Simulation summary

When NiAl4Si (nickel aluminum silicide) (P4/mmm) is calculated with PBEsol, the volume is 16.2 Å³ per atom.

We ran PBEsol on CaBi2O6 (P-31m) (-0.5% biaxial strain in the (0001) plane) and found that its energy relative to the unstrained cell is 0.519 meV/atom and its mean in-plane stress, positive in tension is -1.138 GPa.